DFT results

HSE12s gives Y$_{6}$Ga$_{2}$Al [P-62m] a calculated energy band gap of 0.00 eV.